zinc-blende indium antimonide in F-43m, No. 216, H atom occupying a Sb lattice site (HSb) by r²SCAN+rVV10 with HSE06 band edges (remark: an unsure finite-size correction; a lower state may be missing; spin-orbit coupling matters here, and is left out; a charge may not be stable; this method missed its lab check) → ε(2+/0) − Ev 0.18 eV, Ec − ε(2+/0) 0.18 eV